Computed values

orthorhombic Hf2ZrNiCu2Ga3 (Amm2) / r²SCAN / intraband plasma frequency: 2.73 eV / Fermi velocity v_F (rms): 3.65 ×10⁵ m/s / ρ_0λ product: 25.5 ×10⁻¹⁶ Ω m² / lowest plasma frequency ω_p: 1.93 eV / maximum plasma frequency: 3.77 eV / ρ × λ (best axis): 13.6 ×10⁻¹⁶ Ω m²
tetragonal ScMg2Ge (P4/mmm) / r²SCAN / intraband plasma frequency: 4.82 eV / Fermi velocity v_F (rms): 7.04 ×10⁵ m/s / ρ_0λ product: 15.5 ×10⁻¹⁶ Ω m² / lowest plasma frequency ω_p: 4.32 eV / maximum plasma frequency: 5.05 eV / ρ × λ (best axis): 14.6 ×10⁻¹⁶ Ω m²